Calculated properties

1. ScNbFe2 intermetallic (P4/mmm): r2SCAN meta-GGA magnitude of e²qQ/h at the Nb site 34.7 MHz, highest zero-field quadrupole resonance frequency of the Nb nuclei 5.79 MHz, iron electric field gradient (Vzz) -0.80 ×10²¹ V/m², EFG asymmetry (Fe) 0.00